{"compound": "I41/amd TiO2 (anatase) as a freestanding (100) slab 7 cation layers thick", "system": "no adsorbates", "method": "r2SCAN+rVV10", "remark": "not checked against measurements; the k-mesh can miss a band edge", "EA (bulk band edge, mean of both faces) [eV]": 4.83}
{"compound": "freestanding ZrO2 membrane with (101) faces and 8 cation layers, derived from the polar oIII polymorph (Pca2_1)", "system": "P ∥ c, 3 H2O(ads) per face and 1 H⁺ transferred (+ face → − face) per 37 Å² cell", "method": "one-shot HSE06 on r2SCAN+rVV10 orbitals and geometries", "remark": "not checked against measurements; sensitive to the arrangement of H; the k-mesh can miss a band edge", "bulk-based EA of the positively polarized surface [eV]": 0.61, "bulk-referenced electron affinity (negative polarization face) [eV]": 0.86}
{"compound": "isolated slab with 12 metal-atom layers built from bulk P42/nmc HfO2 in the (100) orientation", "system": "indexed with a = 3.6 Å, b = 3.6 Å, c = 5.2 Å, no adsorbates", "method": "one-shot HSE06 on r2SCAN+rVV10 orbitals and geometries", "remark": "not checked against measurements; it may have no barrier to the lower form; only metastable; the k-mesh can miss a band edge", "electron affinity (EA) from the bulk conduction band minimum, higher-vacuum-level face [eV]": 1.53, "bulk-based EA of the surface with the lower E_vac [eV]": 0.57}
{"compound": "freestanding Hf0.5Zr0.5O2 membrane with (110) faces and 8 cation layers, derived from the polar oIII polymorph (Pca2_1)", "system": "each surface takes up 3 O as peroxide per 37 Å² cell, polar direction c, Hf and Zr ordered in alternate layers", "method": "one-shot HSE06 on r2SCAN+rVV10 orbitals and geometries", "remark": "not checked against measurements; the k-mesh can miss a band edge", "electron affinity (EA) from the bulk conduction band minimum, higher-vacuum-level face [eV]": 4.07, "bulk-based EA of the surface with the lower E_vac [eV]": 3.66}